crystal; symmetry; case; method; remark; work function Φ [eV]; observed
IrZn8(100) surface; I4/mmm; 16.3 Å slab; GGA-PBEsol; -; 4.09; -
Ta3Ag2(110) surface; I4/mmm; 9.5 Å slab; r²SCAN+SOC; -; 4.64; -
ScZrAl(100) surface; I4mm; 11.0 Å slab; HISS; -; 3.48; -
Sr2Ag2Ga(100) surface; C2/c; 10.0 Å slab; r²SCAN+rVV10; -; 2.51; -
Pd6CuZn2(100) surface; Fmmm; 6.0 Å slab; HSEsol; -; 5.00; -
CsCl-type ScCo(110) surface; -; 6.5 Å slab; HSE03; -; 3.81; -
HfTi2Ga2(100) surface; P4/mbm; 3.6 Å slab; WC; -; 4.11; -
Nb3B4(010) surface; Immm; 8.2 Å slab; r²SCAN; -; 4.40; Nb3B4 (Immm): work function 3.88 eV (extrapolated to 0 K from linear high-temperature dependence)
Ag2Te3(010) surface; Immm; 13.0 Å slab; HSE06; doubtful; 3.83; -
V4Ru4Ni5(100) surface; I4/m; 9.2 Å slab; HSE06; -; 4.25; -
FeRh2Al8; -; thin film exposing the (001) face, ~11 Å thick, indexed on the ordered crystal's axes; GGA-PBEsol; not the ground state; 4.57; -
CaAg2TeSe4(110) surface; Imma; 14.1 Å slab; r²SCAN; -; 4.87; -
Ru3RhAl4; I4/mmm; (100) surface, 6.3 Å film; r²SCAN+D3(BJ); -; 4.77; -
ZrS2; -; Cl substituting for S in a sheet, 1 in 24; GAM; doubtful; 5.05; -
Hf2IrPd; -; thin film exposing the (001) face, about 9 Å thick, orientation given in the ordered crystal's axes, with rhodium in place of the outermost iridium; BEEF-vdW; -; 4.22; -
InSbSSe2; -; neutral V_{In} in a sheet, 35-site supercell; HSE06; doubtful: the cells may differ in a second way, such as a distortion that only some of them made, so their differences needn't come from the stated change; 5.72; -